Ba-substituted polar orthorhombic Hf0.5Zr0.5O2 with Ba on 3.12% of cation sites and 1.56% of the O sites vacant to compensate it, (111) film, +2% epitaxial strain, one Zr16Hf15BaO63 SQS supercell; r2SCAN+rVV10; ECN(Ba): 7.0; d_mean(Ba), bond length: 2.611 Å; ECN(Hf): 6.6; d_mean(Hf), bond length: 2.138 Å; ECN(Zr): 6.5; d_mean(Zr), bond length: 2.150 Å
polar orthorhombic (Pca21) ZrO2 with Ba on 3.12% of the cation sites and compensating vacancies on 1.56% of the O sites, clamped to the polar phase's (001) plane at +3% biaxial strain, in its own lowest orientation, one quasi-random Zr31BaO63 cell; r2SCAN+rVV10; ECN(Ba): 6.8; d_mean(Ba), bond length: 2.621 Å; ECN(Zr): 6.3; d_mean(Zr), bond length: 2.149 Å; ECN(O): 3.2; d_mean(O), bond length: 2.150 Å
t-phase ZrO2 (P42/nmc) with 6.25% Ba (cation-site basis) and 3.12% compensating O vacancies (O-site basis), epitaxially strained to the (001) plane of the polar phase at -2% biaxial strain, in its own lowest-energy orientation, single Zr30Ba2O62 SQS; r2SCAN+rVV10 (remark: the tetragonal cell is distorted, and is tetragonal only on average); ECN(Ba): 8.3; d_mean(Ba), bond length: 2.650 Å; ECN(Zr): 6.5; d_mean(Zr), bond length: 2.134 Å; ECN(O): 3.2; d_mean(O), bond length: 2.139 Å
perovskite SrTiO3/BaTiO3 (001) superlattice, 3 and 1 cation planes in turn, stress-free, space group Cm; r2SCAN+rVV10 (remark: not checked against measurements; its symmetry isn't settled); effective co-ordination number of barium: 11.9; largest deviation of Ba from its ideal lattice site: 0.06 Å; average bond length at the Ti sites: 1.951 Å; shortest bond distance involving titanium: 1.873 Å; effective co-ordination number of titanium: 5.8; largest deviation of Ti from its ideal lattice site: 0.15 Å